Computed values

| compound | case | functional | remark | result |
|---|---|---|---|---|
| bare anatase TiO2(101) | ordered monolayer of the phosphonic acid C12H11O3P (R-PO(OH)2 → RPO3H* + H*, R = biphenyl-4-yl, H* on a surface anion), 5.17 molecules per nm², 2 per cell | rev-vdW-DF2 | this kind of calculation missed its lab check; such changes were mostly too negative; not every molecule is bonded to the surface; protons moved, so the layer isn't quite the equation's product | change in work function on coating (the step in the vacuum level, with no band bending) -1.77 eV |
| the gas-phase ion-pair formation e⁻ + Mg(NMe2)2 → Mg(NMe2)⁺ + NMe2⁻ + e⁻ | - | B2GP-PLYP-D3(BJ)//ωB97X-D3(BJ) | not checked against measurements; a ground state's spin is unsure | thermochemical threshold energy at 0 K 9.24 eV |
| t-phase ZrO2 (space group P42/nmc) with 12.5 cation% Y and 6.25 cation% Mo | zero external stress, random alloy modelled by one Zr26Y4Mo2O64 SQS | r2SCAN+rVV10 | not checked against measurements; the tetragonal cell is distorted, and is tetragonal only on average | mean optical permittivity 5.07 |
| gaseous NbO2 | name: niobium dioxide | ωB97X-D3(BJ) | - | harmonic wavenumber (mode 1 of 3 in ascending order) 354 cm-1; harmonic wavenumber (mode 2 of 3 in ascending order) 996 cm-1; harmonic wavenumber (mode 3 of 3 in ascending order) 1050 cm-1 |
| a-InGaZnO4 | O atom (bonded to 2 Ga and 1 Zn; 2.92 Å from the defect) at an O vacancy holding two H (charge 0; as two H on metals; the missing O was bonded to 2 Ga and 1 Zn; nearest metals Ga at 1.7 Å, Ga at 1.9 Å, Zn at 2.0 Å, Zn at 3.8 Å and In at 3.9 Å) | HSE06 on r2SCAN geometries | such values missed their lab check; a learned potential made the glass | quadrupole coupling C_Q of ¹⁷O 5.01 MHz |
| Σ43 (761)[-111] symmetric tilt grain boundary in bcc Ta | - | RPBE | not checked against measurements; may depend on the cell's size | work of separation 3.81 J/m² |
| Nb(110) with 3.3×10¹⁴ cm⁻² Cl adsorbed on the terrace | etch step *NbOCl2 + *Cl → NbOCl3(g) (the Nb is an adatom, and takes Cl from the terrace), in-plane supercell area: 1.23 nm2 | transition-state theory on r2SCAN+rVV10 | not checked against measurements; the products lie above the transition state; the saddle may be that of another motion | log10 of the rate constant of crossing the barrier in s⁻¹ (from the start of the path, 25 °C) 1.2; log10 of the rate constant of crossing the barrier in s⁻¹ (from the start of the path, 250 °C) 6.2; log10 of the rate constant of crossing the barrier in s⁻¹ (from the start of the path, 600 °C) 8.8 |
| a-GaF3 | reaction Ga* + 3 F* + 3 Sn(acac)2(g) → Ga vacancy + Ga(acac)3(g) + 3 SnF(acac)(g) at a top Ga atom (originally bonded to 5 F), in-plane supercell area: 1.39 nm2 | r2SCAN+rVV10 | this method missed its lab check on which materials etch; one site of one small amorphous model | overall reaction energy per atom removed 1.14 eV |